First-principles data

Compound & Case & Theory & Remark & Result \\
\hline
monoclinic ZrO2 & complex of substitutional germanium on the zirconium site and substitutional gallium on the zirconium site, charge 0, spin 1/2, about C1 symmetry, nucleus: Zr with 7 O at 2.02 to 2.37 Å, 2.37 Å from the atom with the most spin & HSE06 & a lower, rearranged state exists; the sign means little, as η is near 1 & quadrupole interaction constant eQV_zz/h for zirconium-91 -49.7 MHz; η_EFG 0.93 \\
corundum (Al2O3) & complex of substitutional fluorine on the oxygen site and substitutional carbon on the aluminum site, charge +3, C1 symmetry, atom: the defect's C, with 3 O as neighbours & r²SCAN & - & on-site IFC along the stiffest principal axis (rest of the lattice fixed) 67.2 eV/Å²; on-site force constant along the intermediate principal axis (all other atoms fixed) 65.8 eV/Å²; minimum principal value of the onsite force-constant tensor Φii (all other atoms clamped) 24.0 eV/Å² \\